DFT results

Formula; Symmetry; Case; Functional; Remark; Result
sapphire (Al₂O₃); -; C_Al–Hf_Al pair, charge +1, spin 1/2, about C3 symmetry, nucleus: Al with 6 O at 1.84 to 1.96 Å, 2.95 Å from the atom with the most spin, mean of 3 alike; PBEsol on HSE06 geometries; this charge is never the stable one; "quadrupole coupling eQVzz/h of ²⁷Al 5.31 MHz; net spin on the atom (in its Voronoi cell) 0.004 electrons"
CH₂C(CH₂)NCHCH* → CH₂C(CH₂)N* + C₂H₂* on the Ni/Si-terminated NiSi(010) surface (b < a < c); -; -; r2SCAN+rVV10//rev-vdW-DF2; the same calculation in rev-vdW-DF2 missed its lab check; activation barrier from the adsorbed reactant 0.81 eV
CH₃ adlayer on the Al/Cu-terminated (001) surface of η2-CuAl (axis setting b < c < a); -; 1.23 nm² cell; rev-vdW-DF2; "not checked against measurements; the surface itself rearranges; at best metastable in rev-vdW-DF2; may be far too high, as forms that rebuild the surface were set aside"; mean adsorption energy per adsorbate (negative if bound) (10.6 per nm²) -1.78 eV
CO on clean Au(111); -; coverage 0.86 per nm², intact; r2SCAN+rVV10; the real surface's reconstruction is left out; "net Bader charge on the adsorbate 0.02 e; work function change on adsorption -0.22 eV"
alpha-quartz SiO₂; P3₂21; N_O–Liᵢ pair, charge +1, spin 1/2, about C1 symmetry, nucleus: Li with 3 O at 1.94 to 1.98 Å, 1 N at 2.00 Å and 2 Si at 2.58 Å, part of the defect, 2.0 Å from the atom with the most spin; HSE06; -; "principal ⁷Li hyperfine value (smallest in size) 1.86 MHz; principal ⁷Li hyperfine value (middle in size) -5.59 MHz; principal ⁷Li hyperfine value (largest in size) -6.42 MHz"
aqueous Si-O bond scission in Si(CH₃)₂(OH)-OSi(OH)₃ (low-k OSG cluster model) by 2 HF; -; 3 further explicit waters, etchant at 1 mol/L, its parts already together, associative path; PBE0-D3(BJ)/SMD//B3LYP-D4; this method missed its lab check; "Gibbs energy barrier at 25 °C (largest rise from the reactants or any minimum reached first) 68.4 kJ/mol; log10 of the Eyring rate per bond in s⁻¹ (25 °C, 1 mol/L of preassociated etchant) 0.8"
a Ga vacancy with added 2 H near the interface of Al2SiO5 on GaN(0001); -; 3.5 Å into the GaN from interface 1, the Ga face, (0001), of GaN against Al2SiO5; r2SCAN; "one site in one model; not checked against measurements"; binding energy (positive if bound) relative to 2 separate atoms of interstitial H 5.1 Å into the GaN (Fermi level at the CBM of GaN) 7.44 eV
third TS in the aqueous-phase acid hydrolysis of the Si-N bond of Si(NH₂)₃-NH₂ (a cluster model of silicon nitride) with H₃O⁺; -; "2 further explicit waters, etchant at 1 mol/L, associative path; at this point: Si-N breaks"; ωB97M-V/SMD//B3LYP-D4; -; "Si-N Wiberg bond order (bond to the leaving group) 0.13; intrinsic atomic orbital charge on the central Si 1.81 e; intrinsic atomic orbital charge on the leaving N -0.84 e"
amorphous In-Ga oxide (In:Ga = 1:5); -; "O atom (bonded to 3 Ga; 2.36 Å from the defect) at an O vacancy holding two H (charge 0; as two H on metals; the missing O was bonded to 3 Ga; nearest metals Ga at 2.0 Å, Ga at 2.1 Å, Ga at 2.5 Å, Ga at 3.4 Å and In at 3.5 Å)"; LAK on r2SCAN geometries; "such values missed their lab check; a learned potential made the glass"; quadrupole coupling C_Q of ¹⁷O 5.06 MHz
OH-covered wurtzite ZnO(0001) with 5.6 bridging OH groups per nm²; -; "reaction O-SnI3* + H2O → O-SnI2(OH)* + HI (co-reactant's ligand exchange; following O-H* + SnI4 → O-SnI3* + HI; the grafted Sn is bonded to two O of the surface; one surface proton has also moved), 1.08 nm² cell"; HSE06-D3(BJ)//r2SCAN+rVV10; "r2SCAN+rVV10 missed its lab check on barriers; other bonds change too; the barrier may be largely the molecule's release from another site; the polar slab has an unscreened field; the saddle may be that of another motion"; "activation barrier (from the adsorbed state) 2.96 eV; transition-state energy (relative to the separated reactants) 1.68 eV; reverse barrier (from the adsorbed products) 0.76 eV"
amorphous gallium zinc oxide with an atomic Ga:Zn ratio of 1:1; -; "Zn atom (bonded to 4 O; 3.78 Å from the defect) at interstitial H (charge -1; as H on metal; nearest metals Zn at 1.6 Å, Zn at 1.8 Å, Ga at 3.1 Å, Ga at 3.2 Å and Zn at 3.3 Å)"; HSE06 on r2SCAN geometries; "such values missed their lab check; a learned potential made the glass; usually not the lowest form at this charge"; quadrupole coupling C_Q of ⁶⁷Zn -10.2 MHz
2-atom platinum nucleus on the clean InP(110) surface; -; lowest form found, including any reaction with the surface; r2SCAN+rVV10; "this method missed its lab check; an atom lies within the surface; may include a change of the surface itself; it reacts with the surface, and a lower structure may well be missing"; binding energy per atom against isolated adatoms (positive if bound) 0.12 eV
tetragonal (P42/nmc) HfO2 with Sr on 6.25% of the cation sites and Mo on 6.25% of the cation sites; -; stress-free, one quasi-random Hf28Sr2Mo2O64 cell; r2SCAN+rVV10; "this method missed its lab check; the tetragonal cell is distorted, and is tetragonal only on average"; "mean static permittivity (at fixed strain) 30.3; lowest principal static permittivity (at fixed strain) 23.2; middle principal static permittivity (at fixed strain) 30.6; highest principal static permittivity (at fixed strain) 37.1"
RhCl(PF₃)₂* → Rh(PF₃)₂* + Cl* on Rh(211) precovered with 7.9 O/nm²; -; 1.78 nm² cell; harmonic transition-state theory on optB88-vdW//rev-vdW-DF2; "the same calculation in rev-vdW-DF2 missed its lab check on clean surfaces' barriers; the surface itself rearranges; the layer rearranges into a higher form than its reference, and a lower one may exist; it may split as it lands; the barrier may be far too high, as the path may not begin at the reactant's lowest pose; the saddle has no imaginary mode on a rigid slab; may be too fast, as any rise to the separated fragments isn't counted"; "log10 of the forward rate constant in s⁻¹ (200 °C) 6.4; log10 of the forward rate constant in s⁻¹ (300 °C) 7.5; log10 of the forward rate constant in s⁻¹ (400 °C) 8.3"
bare Ru(0001); -; ordered monolayer of the carboxylic acid C7HF5O2 (R-COOH → RCOO* + ½ H2, R = pentafluorophenyl), 2.65 molecules per nm², 1 per cell; optB88-vdW on rev-vdW-DF2 geometries; not checked against measurements; reaction energy per molecule (from the uncoated surface and the gas, negative if favourable) -1.87 eV
free-standing (101) slab of tetragonal (P42/nmc) Hf₀.₅Zr₀.₅O₂ with 6 cation layers; -; indexed on a 3.6 × 3.6 × 5.2 Å cell, Hf and Zr in alternate planes, bare, doped with 1 Ca for Hf and 1 O vacancy per 45 Å² cell, dopants in the outermost cation layer; PBEsol on r2SCAN+rVV10 geometries; "the same calculation in r2SCAN+rVV10 missed its lab check; the doped film is only metastable; the doped film is only metastable with the dopants in the middle; includes a rearrangement of a face with the dopants in the middle"; segregation energy from the film's middle (negative if favorable) -1.347 eV per Ca